Task: estimate the SevenNet-l3i5 (machine-learned potential) result for CaCdCl2O2Pb [Cm].
Answer: B0 34 GPa

Q: What does PBEsol give for LiRbSe [P4/nmm]?
A: The B0 is 24 GPa.

Q: What does PET-OMat-S (machine-learned potential) give for Mo3Ni2V3 [R32]?
A: The B0 is 217 GPa.

Q: What does PBEsol give for Ga2Sc3Zn [P4/mmm]?
A: The B0 is 85 GPa.